First-principles data

glassy La2O3, reaction La-O + H2 → La-H + H-O of one molecule with one La-O bond, lowest found in a search over such bonds by r2SCAN+rVV10 (remark: this method missed its lab check on reaction energies; a learned potential made the glass; the search is unsure in glasses with a metal; the attacked bond doesn't fully break) → energy change on reaction, starting from the free gas and the gas-free glass (negative when favoured) -0.83 eV
amorphous In-Ga-Zn oxide (In:Ga:Zn = 1:3:6), O atom (bonded to 1 In, 1 Ga and 2 Zn at 1.86 to 2.17 Å), defect-free, quenched sample 6 by LAK on r2SCAN geometries (remark: such values missed their lab check; a learned potential made the glass) → electric quadrupole coupling constant C_Q of the O-17 nucleus 1.47 MHz
gaseous Cu(dmae)2, name: bis(2-dimethylaminoethoxo)copper by binary-encounter-Bethe (BEB) theory on G0W0 levels//ωB97X-D3(BJ) (remark: not checked against measurements) → electron-impact total ionization cross section (TICS) at 8 eV 0.0258 Å², electron-impact total ionization cross section (TICS) at 10 eV 0.655 Å², electron-impact total ionization cross section (TICS) at 12 eV 1.93 Å², electron-impact total ionization cross section (TICS) at 15 eV 4.94 Å², electron-impact total ionization cross section (TICS) at 20 eV 11.8 Å², electron-impact total ionization cross section (TICS) at 30 eV 22.5 Å²
OH/H-terminated GaN(10-10) (OH on every top Ga, H on every top N) with 6.1 HF nm⁻² adsorbed, reaction HF(g) → HF(surface, split or whole), 0.99 nm² cell by RPBE//r2SCAN+rVV10 (remark: not checked against measurements; a rebuilt layer, which a real surface needn't reach) → mean ΔE_rxn from zero up to this coverage -0.74 eV, mean reaction energy between 4.1 nm⁻² and this coverage -0.59 eV
near-interface Ga_As in the pseudomorphic In0.5Ga0.5As/InP(001) heterostructure, 3.8 Å into the In0.5Ga0.5As from interface 1, at a site bonded to 2 Ga + 2 In by HSE (remark: one site in one model; one charge is only metastable; this method missed its lab check) → defect transition level (+2/+1) above EV of In0.5Ga0.5As -0.28 eV, EC − Et (+2/+1, In0.5Ga0.5As) 0.79 eV, defect transition level (+2/+1) above EV of InP 0.19 eV, EC − Et (+2/+1, InP) 1.14 eV, defect transition level (+1/0) above EV of In0.5Ga0.5As -0.04 eV, EC − Et (+1/0, In0.5Ga0.5As) 0.56 eV
cubic NiSi2 in Fm-3m, fluorite-type structure, in shear on (001) along [100], other stresses relaxed by GGA-PBEsol (remark: not checked against measurements) → engineering shear strain γ at the ideal shear strength 24.5 %
amorphous Al2O3 capped with amorphous HfO2, O atom (bonded to 3 Al at 1.80 to 1.82 Å; 2.4 Å from the defect's centre; 3.9 Å into the amorphous Al2O3 from the other interface) at an O vacancy (charge 0; 5.1 Å into the amorphous Al2O3 from the interface) in a stack by HSE06 ΔSCF (remark: atoms' shifts narrowly missed their lab check; one small model of the interface) → O 1s CLS vs. the same atom with the defect absent 0.12 eV
gaseous trisilane (Si3H8), Si atom (bonded to 3 H and Si; one of 2 alike), isolated molecule by CCSD(T) with a fixed core hole on r2SCAN+rVV10 geometries → Si 2p3/2 CLS relative to Si coordinated to 4 H in an isolated SiH4 molecule -0.63 eV
silicon-doped InAlP2 (P-4m2) containing 6.8×10²⁰ cm⁻³ of substitutional Si_In (6.25% of that sublattice), ordered alloy, periodic array of neutral dopants, at the undoped r2SCAN lattice, no spin-orbit coupling by TASK on r2SCAN geometries (remark: the same calculation in HSE06 missed its lab check) → optical effective mass for the same electron doping modeled by a rigid Fermi-level shift in the undoped host 0.470 m_0, unscreened intraband plasma energy ħω_p of the dopant-free host with the Fermi level rigidly shifted to the same electron density 1.41 eV
N2H4* → NH2NH* + H* on Ru(10-15) with 1.2 chd per nm², 1.69 nm² cell, chd: 1,3-cyclohexadiene by harmonic transition-state theory on RPBE//rev-vdW-DF2 (remark: any barrier to entering the layer is left out) → log10 of the probability of reaction per impinging gas molecule at 300 °C, provided the layer does not block it -4.8
non-crystalline In2O3, O atom (bonded to 4 In; 2.96 Å from the defect) at interstitial H (charge +1; as a hydroxyl; nearest metals In at 2.6 Å, In at 2.6 Å, In at 2.6 Å, In at 2.7 Å and In at 2.8 Å) by HSE06 on r2SCAN geometries (remark: such values missed their lab check; a learned potential made the glass) → electric quadrupole coupling constant C_Q of the O-17 nucleus 2.35 MHz
low-density a-InGaZnO4 model with ρ = 5.53 g·cm⁻³, O atom (of a hydroxyl; neighbours Ga at 1.90 Å (which has 5 O), Zn at 2.10 Å (4 O), Zn at 2.13 Å (4 O); H at 0.993 Å; 0.99 Å from the defect) at interstitial H (charge +1; as a hydroxyl; nearest metals Ga at 2.3 Å, Zn at 2.4 Å, Zn at 2.5 Å, Zn at 2.5 Å and Ga at 2.9 Å) by LAK ΔSCF on r2SCAN geometries (remark: a learned potential made the glass; without the cell's charged background, about 0.2 eV higher per unit of positive charge) → ΔBE(O 1s) relative to the O mean in the defect-free film 1.69 eV
AlF2* → AlF* + F* on Pt(111) by harmonic transition-state theory on rev-vdW-DF2 (remark: this method missed its lab check on barriers) → base-10 logarithm of the forward reaction rate constant in s⁻¹ at 200 °C -4.9, base-10 logarithm of the forward reaction rate constant in s⁻¹ at 300 °C -1.9, base-10 logarithm of the forward reaction rate constant in s⁻¹ at 400 °C 0.2, log10 of the reverse rate constant in s⁻¹ at 300 °C, per site at unit coverages 10.9
SiICH3* → SiCH3* + I* on Mo(110) by harmonic transition-state theory on optB88-vdW//rev-vdW-DF2 (remark: the same calculation in rev-vdW-DF2 missed its lab check on barriers; no saddle, as the path falls straight to the products; a reactant or product has no intact minimum) → log10 of the reverse rate constant in s⁻¹ at 300 °C, per site at unit coverages -8.9
initially bare Rh(111), after adsorbing 1.3 Cl per nm², removal of one surface atom as Rh(g), 0.75 nm² cell by rev-vdW-DF2//r2SCAN+rVV10 (remark: not checked against measurements; an upper bound; its electronic state is in doubt; r2SCAN+rVV10's magnetism here may be an artefact) → E_rem, lowest value among the sites found, any ligands sourced from the surface 7.26 eV
clean Si(100)-p(2×2) (buckled dimers) + 13.5 F/nm², one impact of a neutral 25 eV Kr atom, incident along the normal, on a line that passes 0.72 Å from F 1.0 Å above the top and 1.81 Å from Si 0.2 Å below the top, slab at 0 K, depths below the host's highest atom, negative above it by r2SCAN molecular dynamics (remark: one trajectory, not a mean) → projectile nearest-neighbour distance after 1.3 fs 3.38 Å, projectile nearest-neighbour distance after 9.8 fs 2.75 Å, projectile nearest-neighbour distance after 18.5 fs 2.16 Å, projectile nearest-neighbour distance after 27.7 fs 1.79 Å, projectile nearest-neighbour distance after 29.8 fs 1.78 Å, projectile nearest-neighbour distance after 40.2 fs 1.96 Å
amorphous 3:1:1 indium-gallium-zinc oxide, O atom (bonded to 3 In and 1 Zn; 2.95 Å from the defect) at interstitial H (charge -1; as a hydroxyl; nearest metals Zn at 2.5 Å, Ga at 2.7 Å, In at 2.7 Å, Zn at 2.7 Å and In at 2.9 Å) by LAK on r2SCAN geometries (remark: such values missed their lab check; a learned potential made the glass; it may ionize in a larger cell; metals trap two of the electrons, and in HSE06 such forms are almost never as stable as charge +1) → electric quadrupole coupling constant C_Q of the O-17 nucleus -2.10 MHz
MoS2 in the monolayer limit, one impact of a neutral 25 eV Xe atom, incident along the normal, aimed at a point 0.1 Å from the highest Mo atom, on a line that passes 1.77 Å from S at the top and 1.80 Å from S at the top, slab at 0 K, depths below the host's highest atom, negative above it by r2SCAN molecular dynamics (remark: one trajectory, not a mean) → projectile nearest-neighbour distance after 111.6 fs 2.83 Å, projectile nearest-neighbour distance after 196.6 fs 2.52 Å, projectile nearest-neighbour distance after 230.5 fs 2.74 Å, projectile nearest-neighbour distance after 255.4 fs 3.24 Å, projectile nearest-neighbour distance after 303.7 fs 4.47 Å
gaseous Au(PF3), name: (trifluorophosphine)gold by binary-encounter-Bethe (BEB) theory on G0W0 levels//ωB97X-D3(BJ) (remark: not checked against measurements) → electron collisional ionisation rate coefficient in a Maxwellian plasma with kT_e = 2 eV 6.2e-16 m³/s, electron collisional ionisation rate coefficient in a Maxwellian plasma with kT_e = 3 eV 3.5e-15 m³/s, electron collisional ionisation rate coefficient in a Maxwellian plasma with kT_e = 5 eV 1.8e-14 m³/s, electron collisional ionisation rate coefficient in a Maxwellian plasma with kT_e = 10 eV 8.5e-14 m³/s
amorphous In-Ga-O with In:Ga = 1:2, O atom (bonded to 1 In and 2 Ga at 1.83 to 2.10 Å), defect-free, quenched sample 4 by LAK on r2SCAN geometries (remark: such values missed their lab check; a learned potential made the glass) → electric quadrupole coupling constant C_Q of the O-17 nucleus 5.53 MHz
substitutional Ga on the Al site near the interface of Al2O3 on GaN(0001), 4.8 Å into the amorphous Al2O3 from interface 1, the Ga face, (0001), of GaN against Al2O3, at a site bonded to 4 O by HSE (remark: one site in one model; a metastable level; this method missed its lab check) → defect transition level (-1/-2) above EV of GaN 2.96 eV, EC − Et (-1/-2, GaN) 0.25 eV, Et − Ev (-1/-2), a-Al2O3 3.89 eV, energy from the -1/-2 transition level up to the amorphous Al2O3 CBM 1.55 eV
surface step Ir(acac)3* → Ir(acac)2* + acac* on a slab of Ir(111) carrying 3.7 preadsorbed CO per nm², 1.61 nm² cell, acac: acetylacetonate by optB88-vdW//rev-vdW-DF2 (remark: the same calculation in rev-vdW-DF2 missed its lab check on clean surfaces' barriers; any barrier to entering the layer is left out; DFT didn't follow the whole path) → apparent activation barrier, referenced to the gas-phase reactant -0.41 eV
As replacing Si at the (114)[1-10] STGB in C11b WSi2, one solute atom per 0.82 nm² by GGA-PBEsol (remark: not checked against measurements) → Rice-Wang change in work of separation per solute atom, solute left in its as-cleaved position (negative if embrittling) -0.14 eV
monoclinic HfO2, defect pair of substitutional Lu on the Hf site and a Cu interstitial defect, charge +1, spin 1/2, about C1 symmetry, nucleus: O with 1 Cu at 1.90 Å, 2 Hf at 2.13 to 2.15 Å and 1 Lu at 2.28 Å, 1.9 Å from the atom with the most spin by HSE → oxygen-17 hyperfine interaction tensor eigenvalue closest to zero -14.4 MHz, intermediate-magnitude principal value of the ¹⁷O hyperfine tensor -14.5 MHz, ¹⁷O HFC principal value Aii (greatest in magnitude) -64.0 MHz, core-polarisation term of the isotropic ¹⁷O HFCC 13.1 MHz
MgZn7Se8 in F-43m, Mo on Zn's site, an ordered alloy, on the 4b site with 4 Se neighbours at a mean 2.47 Å by HSE → FWHM at 300 K of the luminescence from hole capture by a centre of charge 0 0.31 eV
Ti3SiC2 in P63/mmc, Pd migration by the vacancy mechanism, on Si's site, paired with a vacancy of Si by PBEsol on r2SCAN geometries (remark: the same calculation in r2SCAN missed its lab check) → diffusion activation energy at constant vacancy concentration 0.79 eV
cubic diamond (C), defect pair of a Ge substitutional and an O substitutional, charge +1, spin 1/2, about Cs symmetry, nucleus: C with 4 C at 1.53 to 1.55 Å, 2.32 Å from the atom with the most spin, mean of 2 alike by HSE → ¹³C hyperfine tensor eigenvalue with the smallest absolute value 36.2 MHz, intermediate-magnitude principal value of the ¹³C hyperfine tensor 36.5 MHz, largest-magnitude principal value of the ¹³C hyperfine tensor 51.8 MHz, part of the ¹³C hyperfine constant a_iso due to core-electron spin polarization -4.40 MHz
trigonal W2C in P-31m, Na diffusion by exchange with a vacancy, on W's site, paired with a vacancy of W by RPBE on r2SCAN geometries (remark: not checked against measurements) → Eb(solute–vacancy), with Eb > 0 for attraction 0.42 eV
α-cristobalite SiO2(101) slab with 4.9 single Si–OH groups per square nanometer of surface, reaction Zr-O-H* + SiH3(NiPr2) → Zr-O-SiH3* + HNiPr2 (next cycle's ligand exchange; following O-H* + ZrCl4 → O-ZrCl3* + HCl and then O-ZrCl3* + H2O → O-ZrCl2(OH)* + HCl and then O-ZrCl2(OH)* + H2O → O-ZrCl(OH)2* + HCl and then O-ZrCl(OH)2* + H2O → O-Zr(OH)3* + HCl; the grafted Zr is bonded to one O and one OH of the surface), 1.63 nm² cell by transition-state theory on HSE06-D3(BJ)//r2SCAN+rVV10 (remark: r2SCAN+rVV10 missed its lab check on barriers; a higher saddle may lie on the way; the products lie above the transition state) → base-10 logarithm of the rate constant (in s⁻¹) for surmounting the barrier from an intermediate at 100 °C 7.7, base-10 logarithm of the rate constant (in s⁻¹) for surmounting the barrier from an intermediate at 200 °C 8.5, base-10 logarithm of the rate constant (in s⁻¹) for surmounting the barrier from an intermediate at 300 °C 9.0, base-10 logarithm of the rate constant (in s⁻¹) for surmounting the barrier from an intermediate at 400 °C 9.4
amorphous In-Ga-Zn oxide (In:Ga:Zn = 1:1:2), Zn atom (bonded to 3 O and 1 H; to 4 O without the defect; 1.73 Å from the defect) at an O vacancy holding one H (charge -1; as H on metal; the missing O was bonded to 2 In and 2 Zn; nearest metals Zn at 1.7 Å, Zn at 2.0 Å, In at 2.1 Å, In at 2.1 Å and In at 3.1 Å) by r²SCAN (remark: such values missed their lab check; a learned potential made the glass; it may ionize in a larger cell; metals trap two of the electrons, and in HSE06 such forms are almost never as stable as charge +1) → C_Q (e²qQ/h) of ⁶⁷Zn -22.6 MHz, EFG tensor asymmetry 0.84
cubic Al4Sb3As in P-43m, substitutional Zn on the Al site, an ordered alloy by HSE (remark: not checked against measurements) → highest thermodynamically stable charge state 0.00 e, minimum stable charge state -1 e
otherwise clean InAs(110), reaction AsH2* → AsH* + H* (decomposition of an adsorbed fragment; the group's H moves to a surface As atom that is three or more bonds from its site) at two bonded surface atoms (In-AsH2 and As-H), 1.57 nm² cell by r2SCAN+rVV10 (remark: the surface rearranged as it relaxed) → q_Bader of the reacting In atom at the TS 0.79 e, q_Bader of the reacting H atom at the TS -0.04 e